DFT results

- CeNi₂Sb₂ (P4/nmm): GGA-PBE magnetization M 0.0 μ_B/atom
- SrLaNiO₄ (I4mm): r2SCAN+U (remark: the magnetic order is undecided) magnetization M 0.1 μ_B/atom
- Li₂Y₂HgTeSe₄ (P3m1): r2SCAN+D4 magnetization M 0.0 μ_B/atom
- Ta₃S₂ (Aem2): r²SCAN magnetization M 0.0 μ_B/atom